First-principles data

With DFT (r2SCAN), we obtain for an In atom (bonded to 6 O; 3.48 Å from the defect) at an O vacancy (charge 0; the missing O was bonded to 2 Ga and 1 Zn; nearest metals Ga at 1.4 Å, Ga at 1.5 Å, Zn at 2.8 Å, In at 2.9 Å and In at 3.4 Å) in non-crystalline InGaZnO₄ (remark: such values missed their lab check, which had only other elements; a learned potential made the glass; includes a lasting rearrangement of the glass) a C_Q(¹¹⁵In) of -333 MHz and an electric field gradient asymmetry parameter of 0.30.